Simulation summary

| crystal | space group | method | remark | formation energy from the elements [eV/atom] |
|---|---|---|---|---|
| Si4Se5S | C2/m | r2SCAN-L | doubtful: it includes the strain energy of another functional's geometry | -0.11 |
| Sn3NO4F3 | R3 | DFT (LDA) | doubtful: it includes the strain energy of another functional's geometry | -1.58 |
| NiAgCu6 | P2/m | DFT-r2SCAN | - | 0.08 |
| CaZn2O3 | Immm | DFT-HSE06 | - | -1.90 |
| La4PbAsTe2 | P2/m | DFT-r2SCAN | - | -1.64 |
| Ga5Al2Sb7 | I-4m2 | DFT-PBEsol | - | -0.11 |
| ordered Ba0.5Sr0.5ZrO3 | I-42m | DFT-r2SCAN | - | -3.64 |
| TiTaCoSi2 | I-4m2 | SevenNet-0 (machine-learned potential) | - | -0.39 |
| K2LiBi | Cmcm | WC | - | -0.49 |
| ZrTe5 | Cmcm | SCAN+rVV10 | - | -0.55 |
| CoCuAl2 | Cmme | DFT-HSE06 | - | -0.28 |
| RuVCoGa | F-43m | DFT-PBEsol | - | -0.34 |
| Ta3Co7FeAl | P3m1 | DFT-HSE06 | - | -0.15 |
| AgCu2MnSe4 | Aem2 | DFT-PBEsol | - | -0.14 |
| Ba5Sb2OSe | P4/mmm | DFT-PBEsol | - | -1.64 |
| IrRh6In | P4/mmm | DFT (LDA) | doubtful: it includes the strain energy of another functional's geometry | -0.09 |